Computed values

compound  symmetry  system  theory  remark  result
Ir(211) precovered with 7.7 O/nm² and bearing adsorbed Ir(C2H4)2(acac)  -  1.82 nm² cell, acac: acetylacetonate  rev-vdW-DF2  this method missed its lab check on clean surfaces  ΔE_ads (negative for stable adsorption) -2.16 eV
β-Si3N4(0001) covered with NH2 (6.0 nm⁻²) and NH (6.0 nm⁻²)  -  band of the Si-N stretch of NH2 bonded to Hf and Si (4 modes per cell) at the reacting site before the step N-H* + N-HfCl3* → (N)2HfCl2* + HCl (earlier: HfCl4 binds at N-H and loses Cl as HCl), cell area 1.5 nm²  r²SCAN+rVV10  not checked against measurements  IR intensity per cell with the field normal to the surface 180 km/mol
rutile TiO2 with 1 La for Ti and 1 interstitial Li in 16 formula units  -  lowest arrangement found, stress-free, space group P1, the ideal rutile cell's axes a ≤ b, single domain at 0 K and fixed strain  r²SCAN+rVV10 with PBEsol's Born charges and ε∞  this method missed its lab check; the rutile cell is partly reconstructed; the rutile cell can't hold a distortion that may lower it; undoped rutile TiO2 comes out much too soft  average static dielectric constant 132; ε_a(0) 105; b-axis static dielectric constant 90.3; c-axis static κ 202
regular Al atom (as a self-trapping site) near the interface of amorphous Al2O3 on amorphous InGaZn4O7  -  within a-Al2O3, 3.7 Å beyond interface 2, first shell of 4 O  r2SCAN  one site in one model; shallow levels aren't counted  equilibrium charge state over the entire bandgap of amorphous InGaZn4O7 0.00 e
amorphous SiO2 with 1.4 free OH per nm²  -  reaction Si* + CH3SH(g) → Si(SCH3)* + H* (on O) at a top Si atom (originally bonded to 4 O), 1.45 nm² surface cell  HSE06-D3(BJ)//r²SCAN+rVV10  not checked against measurements; a state may be metastable; another Si also takes a fifth neighbour, which the equation doesn't show; one patch of a glass that a learned potential made; the site is in a strained three-membered ring; the surface is metastable, as it has a lower form  ligand uptake energy (negative = exothermic) -1.46 eV
gaseous GeF2Br  -  name: bromodifluorogermyl radical  binary-encounter-Bethe (BEB) theory on G0W0 levels//ωB97X-D3(BJ)  this method missed its lab check  maximum total electron-impact ionization cross section 8.98 Å²
gaseous GaPhCl2  -  name: dichloro(phenyl)gallium  binary-encounter-Bethe (BEB) theory on G0W0 levels//ωB97X-D3(BJ)  not checked against measurements  σ_ion (total, electron impact, 70 eV) 22.8 Å²; σ_ion (total, electron impact, 100 eV) 22.1 Å²; σ_ion (total, electron impact, 200 eV) 17.6 Å²; σ_ion (total, electron impact, 500 eV) 10.5 Å²; σ_ion (total, electron impact, 1000 eV) 6.44 Å²
a-InGaZnO (In:Ga:Zn = 2:3:1)  -  O atom (bonded to 2 Ga and 1 Zn; 3.76 Å from the defect) at interstitial H (charge -1; as a hydroxyl; nearest metals Zn at 2.3 Å, Zn at 2.4 Å, In at 2.6 Å, Ga at 2.6 Å and Ga at 2.7 Å)  r2SCAN  such values missed their lab check; a learned potential made the glass; metals trap two of the electrons, and in HSE06 such forms are almost never as stable as charge +1; includes a lasting rearrangement of the glass; the sign means little, as η is near 1  C_Q(¹⁷O) 6.12 MHz; asymmetry η_Q of the quadrupole coupling tensor 0.90
alpha-Al2O3  R-3c  F on O's site next to Hf on Al's site, charge +1, spin 1/2, about C1 symmetry, nucleus: O with 3 Al at 1.81 to 1.96 Å and 1 Hf at 2.12 Å, 2.12 Å from the atom with the most spin  PBEsol on HSE06 geometries  -  isotropic part of the ¹⁷O hyperfine tensor -27.1 MHz; electron–nuclear dipolar coupling constant T for ¹⁷O (A∥ = A_iso + 2T) -7.93 MHz; ¹⁷O quadrupolar coupling constant C_Q 2.21 MHz; local spin population from Voronoi analysis 0.074 electrons
tetragonal SrTiO3(001), SrO-ended, hydroxylated and restructured, bearing OH bridged between two Sr as well as lattice OH, with 6.6 HCl nm⁻² adsorbed  -  reaction HCl(g) → HCl(surface, split or whole), 1.21 nm² surface cell  (RPA+rSE)@PBEsol//r²SCAN+rVV10  not checked against measurements; a rebuilt layer, which a real surface needn't reach; rSE may overbind here  mean ΔE_rxn from zero up to this coverage -1.56 eV
amorphous Ga-Zn oxide (Ga:Zn = 1:2)  -  Zn atom (bonded to 4 O; 3.56 Å from the defect) at an O vacancy (charge +2; the missing O was bonded to 1 Ga and 3 Zn; nearest metals Ga at 1.8 Å, Zn at 2.2 Å, Zn at 2.3 Å, Zn at 2.3 Å and Zn at 3.1 Å)  r2SCAN  not checked against measurements; a learned potential made the glass; without the cell's charged background, about 0.2 eV higher per unit of positive charge; with the core hole its sign may differ  Zn 1s binding energy shift without final-state effects, relative to the Zn average in the defect-free film 0.71 eV; Zn 1s BE shift (initial state only, same atom, defective minus pristine) 0.06 eV
Sc(Me-amd)Cp2 adsorbed on Sc/Si-terminated ScSi(010) (axes c < a < b)  -  Me-amd: N,N'-dimethylacetamidinate  rev-vdW-DF2  this method missed its lab check; an adsorbate's ring lies on the surface, and has nearly left its metal; some starts fell apart, so it may be short-lived  ΔE_ads (negative for stable adsorption) -2.62 eV; formation energy ΔE_f with respect to solid scandium and gaseous CH4, NH3 and H2 9.82 eV
decomposition of Ni(CO)4* to Ni(CO)3* + CO* on the (110) face of NiAl terminated by both aluminum and nickel and carrying 12.8 Al adatoms per square nanometer  -  surface cell area 0.94 nm²  optB88-vdW//rev-vdW-DF2  the same calculation in rev-vdW-DF2 missed its lab check on clean surfaces' barriers; the surface itself rearranges; the saddle has no imaginary mode on a rigid slab  reverse reaction barrier with respect to separately adsorbed products 0.85 eV
C-doped AlSb (F-43m, 5.4×10²⁰ cm⁻³, 3.12% of Sb sites substituted)  -  neutral dopant repeated periodically, cell clamped at the dopant-free r2SCAN+rVV10 lattice, SO coupling ignored  HSE06 on r²SCAN geometries  this method missed its lab check  calculated change in the gap between the host-like VBM and CBM on doping -0.077 eV
gaseous TiO(OH)2  -  name: dihydroxooxotitanium  G0W0@ωB97X-D3(BJ)//ωB97X-D3(BJ)  not checked against measurements  electron binding energy of occupied level 1, numbered downward from the highest with degenerate levels taken together 11.9 eV; electron binding energy of occupied level 2, numbered downward from the highest with degenerate levels taken together 11.9 eV; electron binding energy of occupied level 3, numbered downward from the highest with degenerate levels taken together 11.9 eV; electron binding energy of occupied level 4, numbered downward from the highest with degenerate levels taken together 12.5 eV; electron binding energy of occupied level 5, numbered downward from the highest with degenerate levels taken together 13.2 eV; electron binding energy of occupied level 6, numbered downward from the highest with degenerate levels taken together 16.9 eV
Al5W  #182  tungsten-site vacancy neighboring an interstitial nitrogen atom  r2SCAN  not checked against measurements  defect formation energy relative to the lowest-energy N site at the Al-rich limit where a native defect becomes spontaneous 0.96 eV; defect formation energy relative to the lowest-energy N site at the W-rich limit where a native defect becomes spontaneous 3.62 eV; relative formation energy of N (most stable site = 0) at chemical potentials midway between the two limits 2.29 eV
amorphous In-Zn mixed oxide with a molar In-to-Zn ratio of 1:2  -  O atom (bonded to 2 In and 2 Zn; 3.12 Å from the defect) at an O vacancy holding one H (charge +1; as H on metal; the missing O was bonded to 3 Zn; nearest metals Zn at 1.7 Å, Zn at 1.8 Å, Zn at 2.7 Å, Zn at 2.9 Å and Zn at 3.2 Å)  r2SCAN  not checked against measurements; a learned potential made the glass; without the cell's charged background, about 0.2 eV higher per unit of positive charge; with the core hole its sign may differ  O 1s binding energy shift without final-state effects, relative to the O average in the defect-free film 0.25 eV; O 1s BE shift (initial state only, same atom, defective minus pristine) -0.07 eV
amorphous Ga-Zn oxide (Ga:Zn = 5:1)  -  O atom (bonded to 2 Ga and 1 Zn at 1.84 to 2.03 Å), defect-free, quenched sample 8  r²SCAN with semicore states  such values missed their lab check; a learned potential made the glass  C_Q(¹⁷O) 5.14 MHz
fluorinated monoclinic HfO2(001), with 7.6 bridging F per nm²  -  surface Hf atom (bonded to 5 O and 2 F, and to O of the adsorbate; 1.4 Å below the adsorbate-free surface's top heavy atom) beside adsorbed atomic O, coverage 0.95 per nm²  r²SCAN on r²SCAN+rVV10 geometries  one of several forms of this termination; the surface is metastable, as it has a lower form  ground-state Bader charge of Hf 2.68 e; Bader charge of Hf with the core hole (hole charge included) 2.84 e
amorphous In-Ga-Zn oxide (In:Ga:Zn = 5:1:3)  -  O atom (bonded to 2 In and 1 Ga; 2.45 Å from the defect) at an O vacancy holding two H (charge 0; as two H on metals; the missing O was bonded to 2 In, 1 Ga and 1 Zn; nearest metals Zn at 2.1 Å, Ga at 2.1 Å, In at 2.2 Å, In at 2.3 Å and In at 3.4 Å)  r2SCAN  not checked against measurements; a learned potential made the glass; with the core hole its sign may differ  O 1s binding energy shift without final-state effects, relative to the O average in the defect-free film -0.26 eV; O 1s BE shift (initial state only, same atom, defective minus pristine) -0.10 eV
amorphous In-Zn mixed oxide with a molar In-to-Zn ratio of 2:1  -  O atom (bonded to 2 In and 2 Zn at 2.02 to 2.20 Å), no defects, quench #3  r²SCAN with semicore states  such values missed their lab check; a learned potential made the glass  C_Q(¹⁷O) -3.02 MHz
Pd3 cluster on Al(111)  -  putative global minimum, unreacted with the surface  PBEsol  the same calculation in r2SCAN+rVV10 missed its lab check  island binding energy per atom with respect to well-separated adatoms (> 0 if bound) 0.17 eV; E_(N−1) + E_1 − E_N (adsorbed clusters and isolated adatom) 0.32 eV; energy per atom relative to the bulk metal -0.40 eV; mean adsorption energy per atom relative to free atoms (positive = exothermic) 4.84 eV
wurtzite beryllium oxide  -  substitutional strontium impurity at the beryllium site  HSE06  -  maximum stable charge state 1 e; lowest charge state that is stable -2 e
Co(0001) step in which adsorbed Zn(Me-amd)(C2H5) loses C2H5, with Zn(Me-amd) and C2H5 both staying adsorbed  -  Me-amd: N,N'-dimethylacetamidinate  r²SCAN+rVV10//rev-vdW-DF2  the same calculation in rev-vdW-DF2 missed its lab check; an earlier saddle may be higher; a reactant or product has no intact minimum  TS energy vs. gas-phase reactant -1.44 eV